Simulation summary

Sn<sub>2</sub>PbSi<sub>5</sub> (tin lead silicide) (Cmm2, no. 35) by r2SCAN meta-GGA → density 4.741 g/cm³, mean distance to the nearest neighbour 2.491 Å, lattice constant a 8.251 Å, lattice constant b 8.368 Å, lattice constant c 5.936 Å, mean distance from the Pb site to its 4 nearest neighbours 2.697 Å
Hf<sub>2</sub>ZrS<sub>4</sub>Se<sub>2</sub> (Cm, no. 8) by SevenNet-0+D3(BJ) (machine-learned potential) (remark: without LO-TO splitting) → top optical phonon 317 cm⁻¹
Mg2TaN3 (C2/c) by DFT (PBEsol) → static permittivity 22.4
TaRuRhAl intermetallic (I-4m2, no. 119) by DFT (PBEsol) → resistivity times mean free path, ρλ (mean over directions) 14.72 10⁻¹⁶ Ω m², resistivity times mean free path, ρλ (in the basal plane) 86.44 10⁻¹⁶ Ω m², resistivity times mean free path, ρλ (along c) 5.536 10⁻¹⁶ Ω m², Poisson's ratio (Hill average) 0.319, longitudinal speed of sound in a polycrystal 5.699 km/s, transverse speed of sound in a polycrystal 2.939 km/s
GaAl7N8 (Cmmm), -2% biaxial strain in the (001) plane by r2SCAN meta-GGA → lattice constant a 5.627 Å, lattice constant b 15.92 Å, lattice constant c 2.888 Å, density 4.758 g/cm³, mean distance to the nearest neighbour 1.977 Å, shortest distance from Al to its first shell of neighbours 1.961 Å
ScPdNi<sub>4</sub> intermetallic (F-43m, no. 216) by SCAN+rVV10 → density of states within about 0.4 eV of the Fermi level 1.137 states/eV per atom
SrAuAg intermetallic (P-6m2, no. 187) by DFT-LDA → volume 23.7 Å³ per atom
Al4GaN4As (Imm2) by DFT (PBEsol) → lowest optical phonon at the zone centre (negative if imaginary) 85.79 cm⁻¹